Calculated properties

r2SCAN gives a thin film exposing the (100) face of CuBiO3 (ca. 10 Å thick, in the ordered crystal's own setting, outermost Bi sites occupied by P) (remark: doubtful: the cell isn't fully relaxed) an electron affinity (EA) of 6.38 eV.
PBEsol gives the (110) surface of Ca4Mg (P-421c) (19.9 Å film) an average DOS within approximately ±0.2 eV of the Fermi level of 1.188 states/eV per atom.
PBEsol predicts that a neutral Zn vacancy (site 1 of 4) in CdZnSeTe (P1) (32-atom cell, from the pure elements) has a ΔEf of 2.17 eV.
r2SCAN predicts that a WTi2SiC4(11-20) slab (P3m1, no. 156) (6.5 Å thin film) has an electron affinity (EA) of 3.67 eV.
OFR2 predicts that a neutral Al-on-In antisite in Hf9In2Al (P4/mmm) (24-atom cell, from the pure elements) (remark: doubtful: it includes the strain energy of another functional's geometry) has a ΔEf of -0.15 eV.
r2SCAN gives the neutral Li_i defect in BaScP2O8 (P-3m1, no. 164) (36-atom simulation cell, with respect to the elemental phases) a ΔEf of -4.77 eV.
HLE16 gives a GaAl2P2Sb(100) slab (I-4m2, no. 119) (8.0 Å thin film) an ionisation energy of 6.12 eV.
SOGGA predicts that an ordered Cd0.75Zn0.25Te(010) slab (Pmc21, no. 26) (15.6 Å thin film) has an electron affinity (EA) of 4.03 eV.
r2SCAN predicts that the Bi_Te defect in SrTeO3 (P21/c, no. 14) (sublattice concentration 1/8) has a theoretical widest band gap in the vicinity of the Fermi level of 3.167 eV and a theoretical energy gap between occupied and unoccupied states of 0.752 eV.
HISS predicts that the Ni_Pt defect (next to 2 Cu and 10 Pt) in Pt8Cu (I4/mmm, no. 139) (x_Ni = 12.5%) (remark: doubtful) has a net μ_spin per cell of 2.556 μB.
PBEsol gives a KAuSe(100) slab (Cmcm, no. 63) (9.7 Å thin film) a surface energy of 0.19 J m-2.
HSE06 gives a neutral Ir vacancy in Ba2IrMnO6 (Fm-3m) (40-atom cell) an average DOS within approximately ±0.4 eV of the Fermi level of 0.109 states/eV per atom, a spin polarization P close to the Fermi level of 22.86 %, a net μ_spin per cell of 22.6 μB and a maximum local spin moment of 3.872 μB.
r2SCAN predicts that a Zr2ZnSi(010) slab (Amm2, no. 38) (7.6 Å thin film) has a surface energy of 2.20 J m-2.
HSE06 predicts that the As_Ni defect in NiB (Cmcm, no. 63) (sublattice concentration 1/12) has a substitution energy E_sub of 5.20 eV.
r2SCAN predicts that the O_N defect in La9In3N2 (P-3m1, no. 164) (sublattice concentration 1/4) has a substitution energy E_sub of -2.69 eV.
r2SCAN gives the (11-20) surface of SnGeSiO6 (P312) (9.6 Å film) an electron affinity (EA) of 5.91 eV.
r²SCAN+D4 gives an ordered Cd0.2Zn0.8O(100) slab (I-4, no. 82) (7.3 Å thin film) a theoretical minimum direct band gap of 1.251 eV.
r²SCAN+rVV10 gives the neutral H_i defect in RbCrCl3 (C2/c, no. 15) (calculated in a cell of 40 atoms) (remark: not the ground state) a theoretical widest band gap in the vicinity of the Fermi level of 0.958 eV and a theoretical energy gap between occupied and unoccupied states of 0.958 eV.
LDA gives Cs2Sr2STe2 (C2/m, no. 12) an atomic volume of 41.3 A^3/atom.
PBEsol gives the (110) surface of Ti2NbCo (P4/mmm) (6.4 Å film) a surface energy of 2.26 J m-2.
mBEEF predicts that Ge substituting for N (site 4 of 6) in SrMoN3 (P1) (1 in 18) has a theoretical widest band gap in the vicinity of the Fermi level of 0.414 eV and a theoretical energy gap between occupied and unoccupied states of 0.414 eV.
HISS predicts that a MgMnF4(001) slab (C2/c, no. 15) (5.5 Å thin film) (remark: doubtful: it includes the strain energy of another functional's geometry) has a surface energy of 0.67 J m-2.
vdW-DF predicts that Nb5Ge (Cmmm, no. 65) (remark: doubtful: it includes the strain energy of another functional's geometry) has a formation energy from the elements of -0.09 eV/atom.
r2SCAN predicts that the (100) surface of Cs2IrClBr5 (I4mm) (11.0 Å film) has an electron affinity (EA) of 6.03 eV.
TM gives LaPd2Al4Si (P4/nmm, no. 129) an average DOS within approximately ±0.4 eV of the Fermi level of 0.358 states/eV per atom.
HISS+SOC predicts that Ti3Fe2Ru4Si3 (Imm2, no. 44) (remark: doubtful) has an electron effective mass of 0.43 m_e.
r²SCAN-L predicts that a nanosheet of NbSe2IBr (P-1, no. 2) (4-layer stack) has an ionisation energy of 5.19 eV.
vdW-DF-C09 gives the (110) surface of ReGaSi (P4/nmm) (9.0 Å film) (remark: doubtful) a WF of 4.39 eV.
HSE06 gives Li2SnF6 (P42/mnm, no. 136) an atomic volume of 11.4 A^3/atom.
r2SCAN gives a HgS(001) slab (P42/mnm, no. 136) (12.5 Å thin film) an electron affinity (EA) of 5.14 eV.
PBEsol+DMFT predicts that a thin film exposing the (10-10) face of Fe2Ge (roughly 11 Å in thickness, outermost Fe sites occupied by Pt) has a theoretical band gap of 0.00 eV.
BLYP predicts that a TaTiSi2(11-20) slab (R-3m, no. 166) (3.6 Å thin film) has a WF of 3.85 eV.